## B4BaIr4 [P42/n]
DFT-PBE results
bulk elastic modulus: 207 GPa

## EuSi [Cmcm]
DFT-r2SCAN results
bulk elastic modulus: 54 GPa

## SiO2 [Cc]
DFT-r2SCAN results
bulk elastic modulus: 21 GPa
experiment: SiO2 (amorphous): bulk modulus 36.5 GPa (isothermal)

## CdCl2-type NiO2
r2SCAN+rVV10 results
bulk elastic modulus: 86 GPa

## L12 TiZn3 [Pm-3m], no spin
DFT-r2SCAN results
bulk elastic modulus: 113 GPa

## CGaTaTi [R3m]
DFT-r2SCAN results
bulk elastic modulus: 183 GPa

## As8Li5Zr6 [R-3m]
DFT-r2SCAN results
bulk elastic modulus: 87 GPa

## Ca2N2Zn [I4/mmm]
DFT-r2SCAN results
bulk elastic modulus: 88 GPa

## Br3InK [P-3]
DFT-r2SCAN results
bulk elastic modulus: 14 GPa

## KPtSb [P63/mmc]
DFT-r2SCAN results
bulk elastic modulus: 43 GPa

## Pt2CoSi [Fmmm]
DFT-r2SCAN results
bulk elastic modulus: 221 GPa

## GaLiSi [F-43m]
DFT-PBE results
bulk elastic modulus: 58 GPa

## Na2SO4 [I-42d]
DFT-PBE results
bulk elastic modulus: 35 GPa
experiment: Na2SO4 (thenardite, Fddd): bulk modulus 43.4 GPa (single crystal, 298 K, adiabatic)

## BiNaSe2 [R-3m]
r2SCAN+rVV10 results
bulk elastic modulus: 41 GPa

## B2Ni7Tm3 [R-3m]
DFT-PBE results
bulk elastic modulus: 142 GPa

## F4MnO2Sb [P1]
r2SCAN+U results
bulk elastic modulus: 45 GPa